Computed values

At the transition-state theory on rev-vdW-DF2//r2SCAN+rVV10 level, bis(ethylcyclopentadienyl)ruthenium adsorbed on a full inhibitor layer of 3-hexyne (bound by hexyne → C6H9* + ½ H2; 3.3 per nm²), less one molecule per cell, on bare Mo(110) (1.54 nm² cell, gas at 10 Pa) (remark: not checked against measurements; with estimated vibrations) shows a log10 of the equilibrium fractional coverage by the intact molecule, ignoring reactions (250 °C) of -9.3.

According to transition-state theory on r2SCAN+rVV10, bis(ethylbenzene)molybdenum adsorbed on a full inhibitor layer of (dimethylamino)trimethylsilane (bound by SiMe3(NMe2) + H* → SiC3H9* + C2H7N; 2.8 per nm²), less one molecule per cell, on amorphous SiO2 with 4.1 OH per nm² (1.45 nm² cell, gas at 10 Pa) (remark: not checked against measurements; one patch of a glass that a learned potential made; the slab has a lower form; with estimated vibrations) has a log10 of the equilibrium fractional coverage by the intact molecule, ignoring reactions (250 °C) of -7.1.

At the transition-state theory on rev-vdW-DF2//r2SCAN+rVV10 level, bis(cyclopentadienyl)ruthenium adsorbed on a full inhibitor layer of trimethoxy(propyl)silane (bound by Si(nPr)(OMe)3 → SiC6H15O3* + ½ H2; 1.9 per nm²), less one molecule per cell, on bare ruthenium(0001) (1.57 nm² cell, gas at 10 Pa) (remark: not checked against measurements; it binds more strongly between the inhibitors; rates may be too high at low temperature; with estimated vibrations) shows a log10 of the equilibrium fractional coverage by the intact molecule, ignoring reactions (250 °C) of -4.5.

According to transition-state theory on r2SCAN+rVV10, (1,3-cyclohexadiene)(p-cymene)ruthenium adsorbed on bare tungsten(110) (1.13 nm² cell, gas at 10 Pa) (remark: crowded by its periodic images; the adsorbed molecule has a nearly broken bond) has a log10 of the equilibrium fractional coverage by the intact molecule, ignoring reactions (250 °C) of 0.0.